DFT results

- Au7Ga2Zn2 (Imm2): r2SCAN lattice constant a 4.212 Å, lattice constant b 12.54 Å, lattice constant c 7.023 Å, density 14.76 g/cm³, mean distance to the nearest neighbour 2.670 Å, shortest distance between two atoms 2.638 Å
- AlCTi3 (R-3m), substitutional thallium impurity at the aluminum site, 1 out of 7: r2SCAN lattice constant a 5.908 Å, lattice constant c 7.232 Å, mean distance from the doped site to its 12 nearest neighbours 3.011 Å, change in volume per atom 0.700 %
- CMn2Zn (R-3m): PBEsol lattice constant a 2.805 Å, lattice constant c 18.74 Å, density 7.305 g/cm³, mean distance to the nearest neighbour 2.104 Å, shortest distance between two atoms 1.928 Å
- RbEuS2O8 (C2/c): PBEsol lattice constant a 13.55 Å, lattice constant b 5.397 Å, lattice constant c 9.518 Å
- NiAlP (F-43m): r2SCAN lattice constant a 5.431 Å, density 4.837 g/cm³, mean distance to the nearest neighbour 2.352 Å, shortest distance between two atoms 2.352 Å
- Cs2MoBr6 (Fm-3m), S substituting for Br, 1 in 24: r2SCAN lattice constant a 10.83 Å, mean distance from the doped site to its nearest neighbour 2.116 Å, change in volume per atom 0.360 %
- Hg7Se2Te5 (Cm), substitutional sulfur impurity at the selenium site (site 1 of 2), 1 out of 6: r2SCAN lattice constant a 7.905 Å, lattice constant b 4.562 Å, lattice constant c 26.21 Å, mean distance from the doped site to its 4 nearest neighbours 2.637 Å, change in volume per atom -0.541 %
- L12 Rh3V, substitutional silver impurity at the rhodium site, 1 out of 24: r2SCAN lattice constant a 3.783 Å, mean distance from the doped site to its 12 nearest neighbours 2.721 Å, change in volume per atom 0.740 %
- Ru3CuAl4 (Pmmm), Pb substituting for Al (next to 6 Al and 8 Ru), 1 in 16: r2SCAN lattice constant a 3.078 Å, lattice constant b 4.169 Å, lattice constant c 8.396 Å, mean distance from the doped site to its 14 nearest neighbours 2.833 Å, change in volume per atom 2.375 %
- L12 AgPt3, substitutional yttrium impurity at the silver site, 1 out of 8: r2SCAN lattice constant a 3.987 Å, mean distance from the doped site to its 12 nearest neighbours 2.852 Å, change in volume per atom 1.396 %
- Y2C2Se (P-1): PBEsol lattice constant a 3.960 Å, lattice constant b 6.777 Å, lattice constant c 7.014 Å
- As2MgNi4 (P42/mnm): r2SCAN lattice constant a 7.131 Å, lattice constant c 3.657 Å